Calculated properties

optB88-vdW//rev-vdW-DF2 predicts that the reaction Ni(acac)* → Ni(CH3C(O)CHC(CH2)O)* + H* on Ni/Si-terminated NiSi(111) (acac: acetylacetonate) (remark: the same calculation in rev-vdW-DF2 missed its lab check; the barrier may be far too high, as the path may not begin at the reactant's lowest pose) has a reaction barrier measured from the adsorbed reactant of 1.17 eV. r2SCAN+rVV10//rev-vdW-DF2 gives the dissociation of adsorbed CH3C(CH)(CH3)NH2 into adsorbed CH3C(C)(CH3)NH2 and H on Co(0001) (remark: the same calculation in rev-vdW-DF2 missed its lab check) a reaction barrier measured from the adsorbed reactant of 0.49 eV. RPBE//rev-vdW-DF2 gives the reaction C2H4* → CH2CH* + H* on Ru(10-15) a reaction barrier measured from the adsorbed reactant of 0.54 eV and an ETS − E(gas-phase reactant) of -0.55 eV. r2SCAN+rVV10//rev-vdW-DF2 gives the reaction Al(CH3CH(CH2)CH3)2(iPr-amd)* → Al(CH3CH(CH2)CH3)2* + iPr-amd* on Al/Co-terminated CoAl(110) (iPr-amd: N,N'-diisopropylacetamidinate) (remark: the same calculation in rev-vdW-DF2 missed its lab check; the slab's lower magnetic state isn't used) a reaction barrier measured from the adsorbed reactant of 0.75 eV and an ETS − E(gas-phase reactant) of -1.15 eV. r2SCAN+rVV10//rev-vdW-DF2 predicts that the reaction CCHCH2CCCHCHC* → CHCHCCCH2CHC* + C* on Ir(111) (remark: the same calculation in rev-vdW-DF2 missed its lab check) has a reaction barrier measured from the adsorbed reactant of 1.78 eV. optB88-vdW//rev-vdW-DF2 predicts that the reaction CH3OH* → CH3* + OH* on N/Ti-terminated TiN(100) (remark: the same calculation in rev-vdW-DF2 missed its lab check) has a reaction barrier measured from the adsorbed reactant of 1.18 eV and an ETS − E(gas-phase reactant) of 0.39 eV. optB88-vdW//rev-vdW-DF2 predicts that the reaction Ni(CH2CHCH2)(Cp)* → Ni(Cp)* + CH2CHCH2* on Si-terminated NiSi2(111) (remark: the same calculation in rev-vdW-DF2 missed its lab check; DFT didn't follow the whole path) has a reaction barrier measured from the adsorbed reactant of 0.25 eV and an ETS − E(gas-phase reactant) of -1.59 eV. rev-vdW-DF2 predicts that the reaction SiFI3* → SiFI2* + I* on Si-terminated TaSi2(10-12) (remark: this method missed its lab check) has a reaction barrier measured from the adsorbed reactant of 0.13 eV and an ETS − E(gas-phase reactant) of -0.53 eV. optB88-vdW//rev-vdW-DF2 predicts that loss of one H atom from adsorbed SiH3 to the surface, forming SiH2* and H*, on Si-terminated TiSi2 (C54) (111) (remark: the same calculation in rev-vdW-DF2 missed its lab check) has a reaction barrier measured from the adsorbed reactant of 0.23 eV. RPBE//rev-vdW-DF2 gives the reaction Sc(Me-amd)Cp2* → Sc(cyclo[CCHCHCHCH])(Me-amd)(Cp)* + H* on Al/Sc-terminated Al3Sc(111) (Me-amd: N,N'-dimethylacetamidinate) (remark: a lower path, on which other bonds change too, may exist; the reactant is unbound in this method, so this means little) a reaction barrier measured from the adsorbed reactant of 1.38 eV. rev-vdW-DF2 gives the dissociation of adsorbed SiCl3 into adsorbed SiCl2 and Cl on Cu(111) (remark: this method missed its lab check) a reaction barrier measured from the adsorbed reactant of 0.23 eV. rev-vdW-DF2 predicts that cleavage of hydrogen from surface-bound CHC, with C2 and H both staying adsorbed, on Al3Ta(110) terminated by aluminum (remark: this method missed its lab check) has a reaction barrier measured from the adsorbed reactant of 0.96 eV. r2SCAN+rVV10//rev-vdW-DF2 predicts that dissociation of adsorbed Rh(CH2CHCHCH2) into Rh* and CH2CHCHCH2* on Rh(211) (remark: the same calculation in rev-vdW-DF2 missed its lab check; the saddle is mainly another motion than the bond's breaking; the slab's lower magnetic state isn't used) has a reaction barrier measured from the adsorbed reactant of 0.29 eV. RPBE//rev-vdW-DF2 predicts that SiFCH3* → CH3* + SiF* on W(110) has a reaction barrier measured from the adsorbed reactant of 0.40 eV. rev-vdW-DF2 gives the decomposition of surface-bound Al(N(CH3)3) to an adsorbed aluminum atom and adsorbed N(CH3)3 on the molybdenum (110) surface (remark: this method missed its lab check) a reaction barrier measured from the adsorbed reactant of 0.94 eV. r2SCAN+rVV10//rev-vdW-DF2 predicts that the reaction star-C4* → CCC* + C* on Si-terminated MnP-type RhSi(011) (axes b < a < c) (star-C4: three bare carbon atoms around a fourth) (remark: the same calculation in rev-vdW-DF2 missed its lab check) has a reaction barrier measured from the adsorbed reactant of 1.04 eV. RPBE//rev-vdW-DF2 gives the reaction HCl* → Cl* + H* on Al/Ni-terminated NiAl(110) precovered with 8.5 Cl per nm² (0.94 nm² cell) (remark: the barrier may be too high, as the path starts above the reactants' lowest state) a reaction barrier measured from the adsorbed reactant of 1.67 eV, an activation energy of the reverse reaction from the separately adsorbed products of 0.80 eV, an ETS − E(gas-phase reactant) of 1.71 eV and a coverage-induced shift of the transition-state energy from its clean-surface value, both relative to the gas phase of 1.40 eV. RPBE//rev-vdW-DF2 gives the reaction AlH(CH3)Cl* → Al(CH3)Cl* + H* on Al-terminated θ-CuAl2(001) a reaction barrier measured from the adsorbed reactant of 0.49 eV and an ETS − E(gas-phase reactant) of -0.69 eV. rev-vdW-DF2 gives the surface reaction SiBr2N(CH3)2_ads → N(CH3)2_ads + SiBr2_ads on tetragonal MoSi2(112), Si termination (remark: this method missed its lab check) a reaction barrier measured from the adsorbed reactant of 0.29 eV. optB88-vdW//rev-vdW-DF2 predicts that the reaction P2* → 2 P* on Ru/Si-terminated CsCl-type RuSi(110) (remark: the same calculation in rev-vdW-DF2 missed its lab check) has a reaction barrier measured from the adsorbed reactant of 0.41 eV. r2SCAN+rVV10//rev-vdW-DF2 predicts that bond cleavage in MoO2(NH2)Cl* yielding MoO2(NH2)* and Cl* on the Mo/N-terminated (001) facet of β-phase Mo2N (remark: the same calculation in rev-vdW-DF2 missed its lab check; the program warned about an electronic state; the top lies below the separated reactants or products) has a reaction barrier measured from the adsorbed reactant of 0.45 eV. RPBE//rev-vdW-DF2 gives HF* dissociation into F* + H* over Si-terminated PtSi(011) (axis order b < a < c) a reaction barrier measured from the adsorbed reactant of 0.40 eV and an ETS − E(gas-phase reactant) of 0.35 eV. RPBE//rev-vdW-DF2 gives the dissociation step *CH2C → *CH2 + *C on the Si-terminated (10-12) facet of NbSi2 a reaction barrier measured from the adsorbed reactant of 1.23 eV. r2SCAN+rVV10//rev-vdW-DF2 gives the reaction Ta((CH3)3CN)(NH2)* → Ta((CH3)3CNH)(NH)* on N-terminated ε-TaN(10-11) (remark: the same calculation in rev-vdW-DF2 missed its lab check) a reaction barrier measured from the adsorbed reactant of 2.02 eV. r2SCAN+rVV10//rev-vdW-DF2 gives the elementary step Al(C2H5)* + * → Al* + C2H5* on IrAl(110) (Al/Ir termination) (remark: the same calculation in rev-vdW-DF2 missed its lab check; a much lower path may exist) a reaction barrier measured from the adsorbed reactant of 1.75 eV. r2SCAN+rVV10//rev-vdW-DF2 predicts that the reaction CHCHCCCH* → CHCHC* + CHC* on Co/Si-terminated CoSi(100) (remark: the same calculation in rev-vdW-DF2 missed its lab check; the slab's lower magnetic state isn't used) has a reaction barrier measured from the adsorbed reactant of 1.21 eV. RPBE//rev-vdW-DF2 gives the reaction CHCO* → CH* + CO* on Ni(111) a reaction barrier measured from the adsorbed reactant of 0.24 eV.